According to r²SCAN+rVV10, Bi3InSe6 (No. 36) has an elastic constant (C44) of 11.7 GPa, an elastic constant (C55) of 15.1 GPa and an elastic constant (C66) of 11.0 GPa.
According to r2SCAN, CaLaPt2P2 (No. 164) has an electrons per atom (filled shells, La 5d) of 2.0, a band centre from the Fermi level (filled shells, La 5d) of -3.20 eV, an electrons per atom (filled shells, La 4f) of 0.2, a band centre from the Fermi level (filled shells, La 4f) of -2.09 eV, an electrons per atom (filled shells, Pt 5d) of 9.1 and a band centre from the Fermi level (filled shells, Pt 5d) of -3.60 eV.
According to r2SCAN, Y2ScIn (P21/m) has a mean Bader charge (Y) of 1.12 e, a mean Bader charge (Sc) of 0.09 e and a mean Bader charge (In) of -2.33 e.
At the r2SCAN level, LuRhAl (No. 62) shows a nearest neighbours (Rh–Al) of 2.55 Å and a nearest neighbours (Lu–Rh) of 2.82 Å.